[MACE-MPA-0 (machine-learned potential)] Ru2Pt2NiAl5 (space group P4mm): bulk modulus = 192 GPa
[PET-OMat-S (machine-learned potential)] Mg6Sb3As (space group R-3m): bulk modulus = 39 GPa
[PET-OMAD-S (machine-learned potential)] TaVN2 (space group P31m): bulk modulus = 289 GPa
[GGA-PBEsol] Cd6SeS5 (space group Cm): bulk modulus = 60 GPa